Simulation summary

crystal; system; theory; length of the Ga-C bond before it breaks [Å]
GaN(0001) with co-adsorbed H on surrounding sites; reaction CH3* → CH3(g) (desorption of a radical) at a surface Ga atom, 0.75 ML H coverage, H on an adjacent Ga, 1.05 nm² surface cell; r²SCAN+rVV10; 1.96